First-principles data

Li2SiS3 [Cmc21], at 4 GPa by r2SCAN+D3(BJ) => atomic volume 18 Å^3/atom